DFT results

When Ru at the coincidence interface of Mo(110) with N-terminated TiN(111) (most stable site, one solute atom per 0.98 nm², matched at 14:13 surface cells, rotated by 0.8°, TiN strained by 0.2% and -2.7%) is calculated with DFT (r2SCAN) (remark: an idealized interface, with no sites tried inside the TiN), the d_min(Ru-Mo) at the Ru solute is 2.67 Å, the d_min(Ru-N) at the Ru solute is 3.57 Å, the Bader partial charge of the Ru impurity atom is -0.83 e and the site volume of the Ru solute from Voronoi tessellation is 15.8 Å³.